DFT results

Formula	Symmetry	Case	Functional	Remark	Result
Pd2CoNiSb8	P-1	under biaxial strain of +1.5% in the (001) plane	r2SCAN+rVV10	-	D(E) averaged from about 0.4 eV below to about 0.4 eV above E_F 0.430 states/eV per atom; energy relative to the unstrained structure 5.892 meV/atom; half-trace of the in-plane stress tensor (compression negative) 2.580 GPa
NbW3Se7Te	P3m1	[1-100] axis strained uniaxially by +3%	TM	-	D(E) averaged from about 0.4 eV below to about 0.4 eV above E_F 0.250 states/eV per atom
Zr8Pt4Zn3Hg	Immm	-	PBEsol	-	D(E) averaged from about 0.4 eV below to about 0.4 eV above E_F 0.960 states/eV per atom
Sr2Mg2SiSn	P21/m	on the lattice of Sr2Mg2SiGe	r2SCAN	-	D(E) averaged from about 0.4 eV below to about 0.4 eV above E_F 0.117 states/eV per atom
NbCoNiAl	P-43m	-	r2SCAN	doubtful	D(E) averaged from about 0.4 eV below to about 0.4 eV above E_F 0.505 states/eV per atom; energy per atom referenced to the F-43m atomic arrangement -32.89 meV/atom
Sc2MnPt9	I4/mmm	I4/mmm order with 67% unlike pairs	PBEsol	not the ground state	D(E) averaged from about 0.4 eV below to about 0.4 eV above E_F 0.756 states/eV per atom; spin polarization ratio near the Fermi energy 22.77 %; G_VRH 101.3 GPa; isotropic Young's modulus in the Voigt–Reuss–Hill (VRH) scheme 265.2 GPa; highest phonon frequency at q = 0 for the cell used in the calculation 258.0 cm^-1; largest local spin magnetic moment μ_spin 3.805 μ_B
TiNi3Ge2	P63/mmc	-	LDA	-	D(E) averaged from about 0.4 eV below to about 0.4 eV above E_F 0.719 states/eV per atom
WV2CN2	Fmmm	on the lattice of CrV2CN2	LDA	-	D(E) averaged from about 0.4 eV below to about 0.4 eV above E_F 0.696 states/eV per atom